First-principles data

[HSE06] KVOF4 (P21/c): ε∞ = 2.27, index of refraction (n) = 1.51, birefringence = 0.029, reflectivity below the band gap = 0.041, electronic polarizability = 7.15 Å³ per formula unit
[HSE06] La5SrF17 (P1): ε∞ = 2.52, index of refraction (n) = 1.59, birefringence = 0.010, reflectivity below the band gap = 0.052, electronic polarizability = 26.4 Å³ per formula unit
[r2SCAN+rVV10 and HSE06] ZrBr2 (P-1): ε∞ = 5.99, lattice contribution to the static dielectric constant = 1.82, index of refraction (n) = 2.45, birefringence = 0.332, reflectivity below the band gap = 0.176, electronic polarizability = 12.3 Å³ per formula unit
[HSE06] ZrOSe (P2_13): ε∞ = 7.72, index of refraction (n) = 2.78, birefringence = 0.000, reflectivity below the band gap = 0.222, electronic polarizability = 8.24 Å³ per formula unit